Compound  Space group  System  Method  Remark  Result
Hg3Cu6As4S12  No. 146  +1.5% uniaxial strain along [0001]  revPBE+D3(BJ)  -  calculated direct gap Eg,dir 0.484 eV
ordered Sn0.125Ge0.875  No. 215  -  SevenNet-l3i5 (machine-learned potential)  -  enthalpy of formation 0.01 eV per atom
fluorite silica  -  -  TPSS  doubtful: it includes the strain energy of another functional's geometry  ΔE (vs. P3221 phase) 1204 meV per atom
Zn3S2Se  No. 156  +3% biaxial strain in the (0001) plane  DFT (PBE)  -  hole conductivity effective mass (directional harmonic mean) 0.372 m0; elastic strain energy 14.87 meV per atom; mean in-plane stress σ∥ (positive = tensile) 3.632 GPa
AlNO4  No. 154  -  HSE06@PBE  -  calculated direct gap Eg,dir 7.928 eV
MoAsI  R3m  +2% uniaxial strain along [1-100]  PBE+D3(BJ)  -  average transverse strain -0.424 %
SnTiO  No. 156  -  WC  -  density of states within about 0.2 eV of the Fermi energy 0.471 states/eV per atom; average Fermi velocity 4.015 10⁵ m/s
Hg3Na  No. 221  -  LDA (VWN)  -  density of states within about 0.2 eV of the Fermi energy 0.314 states/eV per atom